First-principles data

the study of a defect (r2SCAN, against HSE06's band edges) gives Cu<sub>Al</sub> in ZnGaAlGeN<sub>4</sub> (P2<sub>1</sub>) a formation energy of the defect with the Fermi level at mid-gap, under growth conditions that favour it of 3.45 eV. the study of a defect (r2SCAN+rVV10, along one configuration coordinate) predicts that Sb<sub>Te</sub> in CuBe<sub>2</sub>InTe<sub>4</sub> (I-4) has an acceptor emission bandwidth at RT of 0.22 eV and a Huang–Rhys parameter S of the defect center of 4.1. DFT (r2SCAN) gives orthorhombic TiNiSi (Pnma) a G of 115 GPa and a tensile modulus of 286 GPa. DFT (r2SCAN) gives a (1 1 0)-oriented surface of TaNiBe (P4/nmm) a WF of 4.8 eV.